Computed values

Formula & System & Method & Remark & Result \\
\hline
a-SiO$_{2}$ slab with 4.1 surface OH per nm² & reaction Si(nBu)(OH)3 → C4H11O3Si* + H* (by O-H scission, opening one of the surface's Si-O bonds; Si(nBu)(OH)3 = butyltrihydroxysilane), surface cell area 1.45 nm², p = 10 Pa & transition-state theory on ωB97M-V//r2SCAN+rVV10 & r2SCAN+rVV10 missed its lab check on sticking probabilities; one patch of a glass that a learned potential made; the product can fall back, so it assumes a further step that takes 1 s; the slab has a lower form & log10 of the net rate per site in s⁻¹, ignoring competing reactions (150 °C) 1.9; log10 of the net rate per site in s⁻¹, ignoring competing reactions (250 °C) 0.2; log10 of the net rate per site in s⁻¹, ignoring competing reactions (350 °C) -2.4; log10 of the net rate per site in s⁻¹, ignoring competing reactions (450 °C) -4.2 \\
amorphous In-Ga-Zn-O (In:Ga:Zn = 2:2:1) & In atom (bonded to 6 O; 3.86 Å from the defect) at interstitial H (charge +1; as a hydroxyl; nearest metals Ga at 2.4 Å, Ga at 2.4 Å, In at 2.9 Å, In at 3.1 Å and Ga at 3.1 Å) & LAK on r2SCAN geometries & such values missed their lab check, which had only other elements; a learned potential made the glass & quadrupole coupling C_Q of ¹¹⁵In 122 MHz \\
SiPh(OMe)3 adsorbed on bare Mo(110) & coverage 0.65 × 10¹⁴ cm⁻², molecular state & rev-vdW-DF2 & the same calculation in r2SCAN+rVV10 missed its lab check & adsorption energy (negative if bound) -4.17 eV \\
CH$_{2}$NH on Si-terminated TiSi(210) (b < c < a setting) & - & detailed balance with unit sticking on r2SCAN+rVV10//rev-vdW-DF2 & the same calculation in rev-vdW-DF2 missed its lab check on binding energies & log10 of the desorption rate constant in s⁻¹ (200 °C) -0.2; log10 of the desorption rate constant in s⁻¹ (300 °C) 2.9; log10 of the desorption rate constant in s⁻¹ (400 °C) 5.1 \\